Computed values

C14H28Cu2O20 (space group P-1, No. 2), (011)-oriented surface, outermost layer H (out of H3O2), subsurface a half-occupied layer of O, 2 H (out of H4O), H, H2O (out of H4O), a half-occupied layer of O, CuO, O, H, H2O2 (out of H3O2) and H; r²SCAN+rVV10; surface formation energy 0.24 J m-2